DFT results

## GeSb2STe3 (R3m), 2D slab, 2 layers
LDA results
cleavage energy: 0.32 J/m²

## WMoS3O (Amm2)
revTPSS results
density of states within about 0.4 eV of the Fermi level: 0.549 states/eV per atom